PBEsol gives diffusion of hydrogen along the Σ3 (112)[11̄0] symmetrical tilt grain boundary in face-centered cubic aluminum (remark: the same calculation in r2SCAN missed its lab check) an energy penalty for substitutional occupancy by H relative to its most stable state there of 0.42 eV and a relative stability of the H interstitial (energy above the lowest-energy H state there) of 0.00 eV.
RPBE gives H diffusion along the Σ11 (113)[1-10] symmetric tilt grain boundary in bcc Mo (remark: the same calculation in r2SCAN missed its lab check) an energy penalty for substitutional occupancy by H relative to its most stable state there of 1.13 eV and a relative stability of the H interstitial (energy above the lowest-energy H state there) of 0.00 eV.
r2SCAN gives H diffusion along the coincidence interface of Ru(0001) with N-terminated TiN(111) (16:13 coincidence cell, rotation angle 13.9°, TiN strained by 0.3% and 0.3%) (remark: this method missed its lab check; an idealized interface) an energy penalty for substitutional occupancy by H relative to its most stable state there of 0.23 eV and a relative stability of the H interstitial (energy above the lowest-energy H state there) of 0.00 eV.